| crystal | case | method | remark | ¹⁷O quadrupole coupling C_Q (eQV_zz/h) [MHz] |
|---|---|---|---|---|
| a-InGaZnO₄ (low density, 5.24 g/cc) | O atom (bonded to 2 Ga and 1 Zn at 1.85 to 1.99 Å), quenched, defect-free, sample ID 8 | LAK on r2SCAN geometries | such values missed their lab check; a learned potential made the glass | 3.72 |